Calculations on LaAgSe2 (space group P-421m) with AMSET without the carriers' screening of phonons (r²SCAN's bands fitted to HSE06's, with spin-orbit coupling) yield a hole mobility at 600 K (AMSET) of 9 cm2/V·s, a (S²σ)_max for hole doping (AMSET, T = 600 K) of 4.8 μW/(cm K²), a p-type Seebeck coefficient S (10¹⁹ cm⁻³, 600 K, AMSET) of 343 μV/K, a dimensionless figure of merit at 600 K, optimized over hole concentration, for an assumed phonon thermal conductivity of 0.18, an AMSET hole mobility along the second-best axis at 600 K of 7 cm2/V·s and a polar optical phonon scattering rate of holes in the pure crystal at 600 K of 276.3 per ps.
Calculations on stannite Cu2HgSiTe4 (space group I-42m, No. 121) (temperature: 600, bands: hse06, carriers: holes, doping: 19) with AMSET without the carriers' screening of phonons (r²SCAN's bands fitted to HSE06's, with spin-orbit coupling) yield a hole mobility at 600 K (AMSET) of 69 cm2/V·s, an AMSET hole mobility along the second-best axis at 600 K of 65 cm2/V·s, a ratio of POP to total scattering rate for holes in the pristine crystal at T = 600 K of 92 %, a polar optical phonon scattering rate of holes in the pure crystal at 600 K of 50.9 per ps, a hole mobility at p = 10¹⁹ cm⁻³ and 600 K (AMSET) of 58 cm2/V·s and an AMSET electrical conductivity at 600 K for a hole concentration of 10¹⁹ cm⁻³ of 92 S/cm.